{"compound": "KYbBr3", "space_group": "Pm-3m", "system": "(111) plane strained biaxially by +1.5%, remaining dimensions unchanged", "method": "GAM", "electron effective mass [m0]": 0.36}
{"compound": "rutile SnO2", "system": "-0.75% (100) biaxial strain", "experiment": "unstrained SnO2 (rutile, P42/mnm): band gap 3.5 eV", "method": "HSEsol", "calculated lowest direct band-gap energy E_dir [eV]": 2.878}
{"compound": "ordered Hf0.5Ti1.5N", "space_group": "P4mm", "system": "+0.75% uniaxial strain parallel to [001]", "method": "HSE", "N(E) within ~0.2 eV of EF [states/eV per atom]": 0.334, "strain energy per atom [meV per atom]": 0.534, "uniaxial stress (tension positive) [GPa]": 1.734}
{"compound": "Ga2NP", "space_group": "Pmn21", "method": "SOGGA11", "Debye temperature from elastic constants [K]": 448.4}
{"compound": "Sb3S4", "space_group": "C2/m", "method": "r2SCAN+rVV10", "crystallographic density Dx [g/cm3]": 4.678, "average nearest-neighbor distance ⟨dNN⟩ [Å]": 2.607, "length of lattice vector a [Å]": 7.624, "unit cell dimension b [Å]": 3.777, "lattice constant c [Å]": 12.38, "β angle of the conventional unit cell [degrees]": 100.7}
{"compound": "EuI3O9", "space_group": "P21/c", "method": "CHGNet 0.3.0 (machine-learned potential)", "GH [GPa]": 7.81, "Young's modulus E in the Hill approximation [GPa]": 21.26, "polycrystalline Poisson's ratio ν (Hill average)": 0.361, "longitudinal acoustic velocity (polycrystalline average) [km/s]": 2.597, "vt (polycrystal) [km/s]": 1.212, "Debye temperature from elastic constants [K]": 160.4}
{"compound": "MgIn2", "space_group": "I4/mmm", "method": "vdW-DF-cx", "lowest optical-branch frequency at the BZ center (negative for an imaginary mode) [1/cm]": 59.32}
{"compound": "La2YBiTe2", "space_group": "Imm2", "system": "+2.4% uniaxial deformation along [001], cell otherwise fixed", "method": "LDA", "N(E) within ~0.2 eV of EF [states/eV per atom]": 0.528}
{"compound": "As8O8Te3S", "space_group": "P4/mmm", "method": "HSE", "remark": "doubtful: it includes the strain energy of another functional's geometry", "formation energy [eV/atom]": -0.27}
{"compound": "CdZnTiSe4", "space_group": "I-4", "method": "SG4", "calculated bandgap [eV]": 1.17}
{"compound": "PbCdSe2", "space_group": "P3m1", "system": "P = 6 GPa", "method": "CAM-B3LYP", "calculated bandgap [eV]": 3.32}
{"compound": "ordered Sn0.75Ge0.25Se", "space_group": "R3m", "system": "+1% uniaxial deformation along [0001], cell otherwise fixed", "method": "r²SCAN", "average nearest-neighbor distance ⟨dNN⟩ [Å]": 2.726, "minimum distance from Ge to its nearest neighbors [Å]": 2.614, "longest Ge bond length in the first coordination shell [Å]": 2.614}
{"compound": "Pb2AuCuS2F2", "space_group": "P-4m2", "method": "r²SCAN", "electron effective mass [m0]": 0.40}
{"compound": "CoNi2", "space_group": "Cmcm", "method": "MACE-MPA-0 (machine-learned potential)", "lowest optical-branch frequency at the BZ center (negative for an imaginary mode) [1/cm]": 171.9}
{"compound": "ZrRu2N", "space_group": "P4/nmm", "system": "in the ZrNb2N lattice", "method": "LDA", "N(E) within ~0.2 eV of EF [states/eV per atom]": 1.115, "near-EF spin polarization [%]": 14.48, "maximum atom-resolved spin moment [μ_B]": 0.195}
{"compound": "CoPtPdCu", "space_group": "F-43m", "method": "TASK", "calculated bandgap [eV]": 0.00}